CdHgZn2Se4 (space group No. 111), neutral Cd self-interstitial, 32-site supercell, all Δμ = 0 relative to the elemental phases | DFT-r2SCAN (remark: doubtful: it includes the strain energy of another functional's geometry) | defect formation energy 1.7 eV
ordered Cs0.5Rb0.5C (space group No. 62), neutral Cs vacancy, 32-site supercell, all Δμ = 0 relative to the elemental phases | DFT-r2SCAN | defect formation energy 3.0 eV
TiIr2In (space group No. 123), neutral Ti vacancy, 32-site supercell, all Δμ = 0 relative to the elemental phases | DFT-HSE06 (remark: doubtful: it includes the strain energy of another functional's geometry) | defect formation energy 4.1 eV
VMo2CrN4 (space group No. 156), neutral vanadium vacancy, 32-site supercell, all Δμ = 0 relative to the elemental phases | MACE-MPA-0 (machine-learned potential) | defect formation energy 2.5 eV
ScSbSeTe2 (space group No. 12), neutral Te on the Se site (next to 6 Sb), 30-site supercell, all Δμ = 0 relative to the elemental phases | SevenNet-l3i5 (machine-learned potential) (remark: doubtful: it includes the strain energy of another functional's geometry) | defect formation energy 0.5 eV
Ta3MoZn8 (space group No. 156), neutral Zn vacancy (site 4 of 4), 36-site supercell, all Δμ = 0 relative to the elemental phases | DFT-HSE06 (remark: doubtful: it includes the strain energy of another functional's geometry) | defect formation energy 1.9 eV
MgGa2SnO6 (space group No. 164), neutral Ga on the Mg site, 40-site supercell, all Δμ = 0 relative to the elemental phases | DFT (LDA) (remark: doubtful: it includes the strain energy of another functional's geometry) | defect formation energy 1.5 eV
Y2Au2In (space group No. 127), neutral Au vacancy, 30-site supercell, all Δμ = 0 relative to the elemental phases | DFT-HSE06 (remark: doubtful: it includes the strain energy of another functional's geometry) | defect formation energy 1.7 eV